r²SCAN on HSE06 geometries predicts that F on O's site in rutile TiO2 (P42/mnm) (charge 0, spin 1/2, about Cs symmetry, nucleus: Ti with 6 O at 1.92 to 2.00 Å, 3.5 Å from the atom with the most spin) (remark: not checked against measurements) has a quadrupole coupling eQVzz/h of ⁴⁷Ti of -12.4 MHz.